Calculated properties

[r2SCAN+rVV10] OH on freestanding 1L-WSe2, 0.66 intact molecules per nm²: shortest bond from adsorbate O to surface Se = 2.17 angstrom, maximum change in O–H bond length upon adsorption = -0.004 angstrom